[HSE06] Si-site N complexed with H in the vicinity of the Si(001)–Si2N2O interface, z = 3.9 Å into Si, with z = 0 at interface 1 (remark: one site in one model): net spin magnetic moment in charge state +1 = 1 μ_B, largest local magnetic moment by Hirshfeld analysis, on Si, charge state +1 = 0.54 μ_B
[HSE06] interstitial O near the interface of Al2O3 on Ga-terminated GaAs(001), 1.0 Å into the amorphous Al2O3 from interface 2, the lower cation-terminated (001) face of GaAs against Al2O3, bonded to 1 Al + 2 Ga at charge +2, bonded to 1 Al + 2 Ga at charge -2 (remark: one site in one model; the defect moves or rebonds away from this site): net spin magnetic moment in charge state 0 = 0.00 μ_B, nearest-neighbor distance of the O atom, to Al, charge state 0 = 1.803 Å, intrinsic atomic orbital charge, O atom, q = 0 = -0.79 e
[HSE06] an adatom of Pd on free-standing monolayer GaS (remark: such sites, shapes and spins missed their lab check): total spin moment, charge state -2 = 0.0 μ_B, distance from Pd to the nearest S atom, charge state q = -2 = 2.27 Å, height of palladium above the surface atomic plane of the 2D layer (charge state -2) = 0.40 Å, Bader charge of the Pd atom in charge state -2 = -0.12 e
[r2SCAN+rVV10] one N atom on free-standing monolayer h-BN with a single B vacancy whose 3 rim atoms are replaced by O, at its deepest site (remark: bonds of the sheet break open; a lower state that displaces an atom of the sheet isn't counted): total magnetic moment μ_tot (spin contribution) = 1 μ_B
[HSE06-D3(BJ) on r2SCAN+rVV10 geometries] one B atom on free-standing monolayer h-BN with a 21.8° tilt boundary of pentagons and heptagons, with B-B bonds, the relaxed defect's two sides differ, and one is called the upper, where it lands from above (remark: bonds of the sheet break open): total magnetic moment μ_tot (spin contribution) = 1 μ_B
[HSE06] C substituting for O, with H added, near the a-Al2O3/a-InGaZnO4 interface, at a depth of 6.9 Å in amorphous InGaZnO4 from interface 1 (remark: one site in one model; the passivant doesn't stay bonded at the defect; its depth differs with its charge): net spin magnetic moment in charge state +7 = 0.00 μ_B
[HSE06] oxygen-vacancy–chlorine complex near the interface of an amorphous ZrO2 film on amorphous Al2O3, at a depth of 0.1 Å in amorphous Al2O3 from interface 1 (remark: one site in one model): net spin magnetic moment in charge state +1 = 0.00 μ_B, nearest-neighbor distance of the Cl atom, to Al, charge state +1 = 2.251 Å, intrinsic atomic orbital charge, Cl atom, q = +1 = -0.14 e
[HSE06] zinc on the silicon site near the interface of a-SiO2 on a-InGaZnO4, 2.1 Å from interface 2 in a-SiO2, coordinated by 4 O (remark: one site in one model): net spin magnetic moment in charge state +1 = 1 μ_B, nearest-neighbor distance of the Zn atom, to O, charge state +1 = 1.848 Å, intrinsic atomic orbital charge, Zn atom, q = +1 = 1.55 e, largest local magnetic moment by Hirshfeld analysis, on O, charge state +1 = 0.72 μ_B
[HSE06] Si_2Ge≡Ge• dangling bond with added F, near the SiO2/relaxed Si0.5Ge0.5(001) interface, depth in Si0.5Ge0.5 = 0.6 Å, relative to interface 2 (remark: one site in one model): net spin magnetic moment in charge state 0 = 0.00 μ_B, nearest-neighbor distance of the F atom, to Ge, charge state 0 = 1.751 Å, intrinsic atomic orbital charge, F atom, q = 0 = -0.53 e
[r2SCAN+rVV10] one Br atom on suspended 1H-WSe2 monolayer with a closest-spaced top–bottom pair of Se vacancies, at the TS for diffusion through the layer (remark: bonds of the sheet break open; new bonds form within the sheet; an electronic state is unsure): total magnetic moment μ_tot (spin contribution) = 1 μ_B
[HSE06] near-interface H interstitial at Al2O3 on In0.5Ga0.5As(110), 0.2 Å into the amorphous Al2O3 from interface 2, the lower (110) face of In0.5Ga0.5As against Al2O3, bonded to 1 As at charge +1, bonded to 1 Al + 1 Ga at charge -1 (remark: one site in one model): net spin magnetic moment in charge state +1 = 0.00 μ_B, nearest-neighbor distance of the H atom, to As, charge state +1 = 1.510 Å, intrinsic atomic orbital charge, H atom, q = +1 = -0.03 e
[HSE06] Si_C near the 4H-SiC(1-100)/SiO2 interface, on the 4H-SiC side, 2.1 Å from interface 2, site with 4 Si nearest neighbors (remark: one site in one model): net spin magnetic moment in charge state +1 = 1 μ_B, nearest-neighbor distance of the Si atom, to C, charge state +1 = 1.856 Å, intrinsic atomic orbital charge, Si atom, q = +1 = 0.82 e, largest local magnetic moment by Hirshfeld analysis, on Si, charge state +1 = 0.27 μ_B
[rev-vdW-DF2 on r2SCAN+rVV10 geometries] one Se atom on free-standing graphene with a single C vacancy whose 3 rim atoms are replaced by N, where it lands: total magnetic moment μ_tot (spin contribution) = 1 μ_B
[HSE06] oxygen-vacancy–chlorine complex near the interface of an amorphous Al2O3 film on amorphous SiO2, at a depth of 1.2 Å in amorphous Al2O3 from interface 1 (remark: one site in one model): net spin magnetic moment in charge state +1 = 0.00 μ_B, nearest-neighbor distance of the Cl atom, to Al, charge state +1 = 2.319 Å, intrinsic atomic orbital charge, Cl atom, q = +1 = -0.15 e
[rev-vdW-DF2 on r2SCAN+rVV10 geometries] one Cl atom on free-standing monolayer 1H-WS2 with one S vacancy in the upper face, at the transition state for passing through (remark: bonds of the sheet break open): total magnetic moment μ_tot (spin contribution) = 1 μ_B
[RPBE-D3(0) on r2SCAN+rVV10 geometries] isolated C atom on free-standing pristine single-layer 1H-WS2, position: landing site: total magnetic moment μ_tot (spin contribution) = 2 μ_B
[HSE06] Se atom taking the place of an N dangling-bond atom backed by two Si and one Ga, near the interface of Si3N4 deposited on polar-face Al0.25Ga0.75N, a-Si3N4, 1.3 Å from interface 1 on metal-polar Al0.25Ga0.75N(0001) (remark: one site in one model): net spin magnetic moment in charge state +1 = 1 μ_B, nearest-neighbor distance of the Se atom, to Si, charge state +1 = 2.253 Å, intrinsic atomic orbital charge, Se atom, q = +1 = 0.01 e, largest local magnetic moment by Hirshfeld analysis, on Se, charge state +1 = 0.46 μ_B
[HSE06] Cl substituting for an outer S atom in free-standing monolayer TiS3 (remark: such sites, shapes and spins missed their lab check): total spin moment, charge state +1 = 0.0 μ_B, distance from Cl to the nearest S atom, charge state q = +1 = 2.02 Å, Bader charge of the Cl atom in charge state +1 = -0.24 e, total spin moment, charge state 0 = 1 μ_B, distance from Cl to the nearest S atom, charge state q = 0 = 2.04 Å, Bader charge of the Cl atom in charge state 0 = -0.28 e
[HSE06+D3(BJ)] Se vacancy decorated with O near the amorphous Al2O3/monolayer WSe2 interface, defect depth 1.6 Å from interface 1, host monolayer WSe2 (remark: one site in one model): net spin magnetic moment in charge state -1 = 1 μ_B, nearest-neighbor distance of the O atom, to Al, charge state -1 = 1.920 Å, intrinsic atomic orbital charge, O atom, q = -1 = -0.80 e, largest local magnetic moment by Hirshfeld analysis, on W, charge state -1 = 0.21 μ_B
[HSE06] O interstitial close to the Ge(001)/HfO2 interface, 5.9 Å into the amorphous HfO2 from interface 1, the upper (001) face of Ge against HfO2, bonded to 3 Hf + 1 O at charge 0, bonded to 3 Hf at charge -2 (remark: one site in one model): net spin magnetic moment in charge state -1 = 1 μ_B, nearest-neighbor distance of the O atom, to Hf, charge state -1 = 2.104 Å, intrinsic atomic orbital charge, O atom, q = -1 = -0.64 e, largest local magnetic moment by Hirshfeld analysis, on O, charge state -1 = 0.52 μ_B
[HSE06] Si_Sn point defect in suspended monolayer SnO (remark: the same atoms are lower as another defect; such sites, shapes and spins missed their lab check): total spin moment, charge state 0 = 0.0 μ_B, distance from Si to the nearest O atom, charge state q = 0 = 1.59 Å, Bader charge of the Si atom in charge state 0 = 3.28 e, total spin moment, charge state -1 = 1 μ_B, distance from Si to the nearest O atom, charge state q = -1 = 1.60 Å, Bader charge of the Si atom in charge state -1 = 3.29 e
[HSE06] vacancy of Mo beside O on Te's site in free-standing monolayer 2H-MoTe2 (remark: the spin is unsure; may be a broken-symmetry spin state; such sites, shapes and spins missed their lab check): total spin moment, charge state 0 = 0.0 μ_B, total spin moment, charge state -1 = 1 μ_B, total spin moment, charge state -2 = 0.0 μ_B
[HSE06] O-deficient site (V_O) with 2 H added, close to the monoclinic HfO2(001)/a-SiO2 interface, m-HfO2 side of interface 1, defect-interface separation 0.7 Å (remark: one site in one model; the passivant doesn't stay bonded at the defect; its depth differs with its charge): net spin magnetic moment in charge state +3 = 1 μ_B, largest local magnetic moment by Hirshfeld analysis, on Hf, charge state +3 = 0.37 μ_B
[HSE06] zinc on the aluminum site near the interface of a-Al2O3 on a-InGa3Zn2O8, 1.3 Å from interface 2 in a-Al2O3, coordinated by 4 O (remark: one site in one model; a charge may be bound only by the small cell): net spin magnetic moment in charge state 0 = 1 μ_B, nearest-neighbor distance of the Zn atom, to O, charge state 0 = 1.874 Å, intrinsic atomic orbital charge, Zn atom, q = 0 = 1.54 e, largest local magnetic moment by Hirshfeld analysis, on O, charge state 0 = 0.61 μ_B